We ran r²SCAN on interstitial H in amorphous In-Hf-Zn-O with an In:Hf:Zn atomic ratio of 3:1:2 (sample #2, 145 atoms) (remark: a learned potential made the glass; the activation energy is too high, to judge by measurements on In-Ga-Zn oxides) and found that its percolation threshold energy for long-range hopping above the most stable site, charge state +1 is 1.19 eV.
We ran DD-PBE0 on interstitial H in amorphous In-Ga-Zn-O with an In:Ga:Zn atomic ratio of 2:1:3 (sample #1, 162 atoms) (remark: a learned potential made the glass; the activation energy is too high, to judge by measurements) and found that its percolation threshold energy for long-range hopping above the most stable site, charge state +1 is 1.36 eV.
We ran HSE06 (relaxed in HSE06) on interstitial H in amorphous In-Al-Zn-O with an In:Al:Zn atomic ratio of 3:1:2 (sample #6, 154 atoms) (remark: a learned potential made the glass; the activation energy is too high, to judge by measurements on In-Ga-Zn oxides) and found that its percolation threshold energy for long-range hopping above the most stable site, charge state +1 is 1.13 eV.
When interstitial H in amorphous SnO2 (156-atom sample no. 6) is calculated with HISS (remark: a learned potential made the glass; the activation energy is too high, to judge by measurements on In-Ga-Zn oxides), the percolation threshold energy for long-range hopping above the most stable site, charge state +1 is 1.58 eV.
When interstitial H in amorphous In-Mg oxide (In:Mg = 5:1) (145-atom sample no. 5) is calculated with r²SCAN (remark: a learned potential made the glass; the activation energy is too high, to judge by measurements on In-Ga-Zn oxides), the percolation threshold energy for long-range hopping above the most stable site, charge state +1 is 0.94 eV.
We ran r²SCAN on hydrogen interstitial defect in a-In-Ge-O, In/Ge = 5/1 (sample #2, 155 atoms) (remark: a learned potential made the glass; the activation energy is too high, to judge by measurements on In-Ga-Zn oxides; corrected for the glass's own relaxation) and found that its percolation threshold energy for long-range hopping above the most stable site, charge state +1 is 1.42 eV.
When interstitial H in amorphous In-Sn-Zn-O with an In:Sn:Zn atomic ratio of 1:1:1 (sample #2, 150 atoms) is calculated with HSE06 (relaxed in HSE06) (remark: a learned potential made the glass; the activation energy is too high, to judge by measurements on In-Ga-Zn oxides), the percolation threshold energy for long-range hopping above the most stable site, charge state +1 is 1.50 eV.
We ran r²SCAN on interstitial H in amorphous In-Ga-Sn oxide (In:Ga:Sn = 4:1:1) (155-atom sample no. 5) (remark: a learned potential made the glass; the activation energy is too high, to judge by measurements on In-Ga-Zn oxides) and found that its percolation threshold energy for long-range hopping above the most stable site, charge state +1 is 1.47 eV.
We ran HSE06 on oxygen vacancy in amorphous Ga–Zn–O (Ga:Zn = 5:1) (sample #4, 174 atoms) (remark: a learned potential made the glass; not checked against measurements; corrected for the glass's own relaxation) and found that its percolation threshold energy for long-range hopping above the most stable site, charge state +2 is 1.59 eV.